Computed values

| compound | symmetry | functional | absorption cross section per particle volume (C_abs/V) for a small sphere immersed in water, 400 to 700 nm [μm²/μm³] | absorption cross section per particle volume (C_abs/V) for a small sphere immersed in water, 700 to 1350 nm [μm²/μm³] |
|---|---|---|---|---|
| hexagonal La₅Pt₃ | P6₃/mcm, no. 193 | DFT-r2SCAN | 26 | 3.8 |
| rhombohedral Zr₄C₂S | R3̄m, no. 166 | DFT-r2SCAN | 16 | 5.1 |
| monoclinic La₂PdIn₂ | C2/m, no. 12 | DFT-r2SCAN | 21 | 6.3 |
| orthorhombic ZrTaCo₂ | Amm2, no. 38 | DFT-r2SCAN | 10 | 4.0 |
| tetragonal Cu₂ZnAl | P4/mmm, no. 123 | DFT-r2SCAN | 11 | 6.0 |
| tetragonal BaIrSnGe₂ | I4mm, no. 107 | DFT-r2SCAN | 19 | 4.9 |
| tetragonal RhPdPtCu | P4mm, no. 99 | DFT-r2SCAN | 13 | 2.6 |
| monoclinic Y₄Sb₂AsTe | P2/m, no. 10 | r2SCAN+rVV10 | 11 | 6.4 |